Computed values

Experimentally, YAlO3 (perovskite, Pnma) has a formation enthalpy of -1813.4 kJ/mol (298 K). According to WC, YAlO3 (space group R-3c) (remark: doubtful: it includes the strain energy of another functional's geometry) has an enthalpy of formation of -3.4 eV/atom.
At the DFT-PBEsol level, trigonal In<sub>3</sub>Ga<sub>2</sub>AlAs<sub>6</sub> (space group #156) shows an enthalpy of formation of -0.3 eV/atom.